Simulation summary

formula, system, theory, remark, result
regular Si-N bond near the interface of nitrided SiO2 on 4H-SiC(11-20), "0.8 Å into the 4H-SiC from interface 1, total charge 0, reaction: Si-N + H2 → Si-H + H-N", RPBE, one path at one site in one model; not checked against measurements, forward barrier height 2.08 eV; reverse activation energy 0.76 eV; reaction energy (negative = exothermic) 1.31 eV
near-interface Si dangling bond with three O neighbours in SiO2/Si(001) (model 2), "2.6 Å into the amorphous SiO2 from interface 1, total charge 0, reaction: Si• + H2 → Si-H + H", HSE06 hybrid DFT, one path at one site in one model; the reactants have a lower arrangement; this method missed its lab check, forward barrier height 0.41 eV